First-principles data

formula & case & method & remark & result \\
\hline
amorphous HfO2 with 6.7 OH per nm² & (cyclopentadienyl)tris(dimethylamido)zirconium adsorbed, 1.19 nm² cell & ωB97M-V//r2SCAN+rVV10 & not checked against measurements; includes a rearrangement of the surface; one patch of a glass that a learned potential made & adsorption energy of the intact molecule, negative when bound -1.88 eV \\
aqueous-phase rupture of the Ti–N linkage in Ti(OH)$_3$-NH$_2$, a molecular model of surface-oxidised titanium nitride, by HF together with H$_3$O⁺ & route starting with metal binding of the new group, in 1 M pre-associated etchant with 3 extra explicit solvent waters & PBE0-D3(BJ)/SMD//B3LYP-D4 & this method missed its lab check; includes the metal's uptake of water; the metal may hold too few waters & free energy of the pre-reaction complex with respect to the isolated reactants at 25 °C -44.0 kJ/mol; G$_{rel}$ of the 1st TS (Ti–F formation with 2-fold H transfer, 25 °C, separated reactants as reference) -26.6 kJ/mol; ΔG(separated reactants → intermediate) at 25 °C, with the bond still intact and a new ligand other than water on the metal -77.8 kJ/mol; Gibbs free energy of TS2 (Ti–N bond cleavage with H transfer) relative to the separated reactants at 25 °C -37.9 kJ/mol; ΔG$_{PC}$ relative to isolated reactants (T = 25 °C) -78.6 kJ/mol \\